First-principles data

Compound; Symmetry; Case; Functional; Remark; Result
β-vanadia; P2₁/m; Znᵢ; the study of a defect in HSE06 (on r2SCAN+rVV10's structures); -; defect's deepest level by HSE06, from the nearer band edge 0.47 eV
P1 Si31; I4̄3m; -; DFT-r2SCAN; -; "shear modulus 52 GPa; Young's modulus 133 GPa"
Cl1 S15 Zn16; I4̄3m; -; DFT-r2SCAN; -; volume 20.0 Å³/atom
Ga1 H1 Si1 Sr1; P3m1; (011̄2) surface; r2SCAN+rVV10; may be polar; surface energy 1.07 J/m2
Au2 Sc2 Sn1; P4/mbm; (211) surface; DFT-r2SCAN; -; work function 4.01 eV
Heusler Cu₂ZrAl; Fm3̄m; -; r2SCAN+rVV10; -; bulk modulus 145 GPa
N2 O1 Zr2; C2/m; Pd_Zr; DFT-r2SCAN; -; "width of the defect's emission band at half its height, at 300 K 0.60 eV; defect's Huang-Rhys factor 18.1"
Ca15CoS16; I4/mmm; -; DFT-HSE06; -; calculated band gap 2.84 eV
Ba1 Ge2 Ir2; I4/mmm; -; r2SCAN+rVV10; -; net moment 0.00 μB/atom
Li1 Re1 Sc2; Fm3̄m; (110) surface; DFT-r2SCAN; -; surface energy 1.51 J/m2
Ca2 Ir2 Zn1; Immm; (001) surface; DFT-r2SCAN; -; work function 1.88 eV
MgO; Fm-3m; -; DFT-r2SCAN; -; net moment 0.00 μB/atom
Zn16SbS15; I-43m; -; DFT-r2SCAN; -; "largest atomic moment 0.16 μB; magnetisation 0.02 T; size of the spin polarisation at Fermi level 85 %"
Au1 Lu8 Na7 S16; C2; -; DFT-HSE06; -; "density 5.29 g/cm³; energy above competing phases 20 meV/atom"
B2 Os1 Ta2; P4/mnc; (001) surface; r2SCAN+rVV10; -; surface energy 4.21 J/m2
ScAu2In; Fm-3m; -; DFT-PBEsol; -; "shear modulus 27 GPa; Young's modulus 75 GPa"